Task: estimate the r²SCAN+rVV10 result for the (010) surface of Cu2HgIn2S5 (space group Cm).
Answer: surface formation energy 0.61 J m⁻²

Task: estimate the r²SCAN result for the (20-1) surface of Ba2(O2)F2 (space group C2/m).
Answer: surface formation energy 0.36 J m⁻²

Q: What does r²SCAN give for Ca₂CuO₂Cl₂ (space group No. 139)?
A: The ΔE_f is -2.34 eV/atom.

When HfS2 (P-3m1) is measured, the band gap is 2.0 eV (indirect) and the density is 6.03 g/cm³ (hexagonal, theoretical density).
Q: What does HSE06+D3 give for 1T-HfS₂?
A: The calculated smallest direct band-gap energy E_g,dir is 2.66 eV, the calculated E_gap with SO coupling is 1.57 eV, the ρ is 6.32 g/cm³ and the ΔE vs. competing phases is -80 meV atom⁻¹.

Task: estimate the HSE result for stannite CuZn₂GaS₄.
Answer: calculated smallest direct band-gap energy E_g,dir 2.58 eV, ρ 4.18 g/cm³ and ΔE vs. competing phases 2 meV atom⁻¹

Q: What does r²SCAN+rVV10 give for InSbTe₃ (space group No. 62)?
A: The shear elastic modulus is 9 GPa and the Young's modulus is 24 GPa.

Task: estimate the r²SCAN result for Mn₂Pt₆B (space group No. 225).
Answer: compression modulus 217 GPa

Q: What does r²SCAN give for the (101̄1) facet of LiBaSb (space group No. 194) (remark: perhaps lowered by a distortion)?
A: The surface formation energy is 0.58 J m⁻².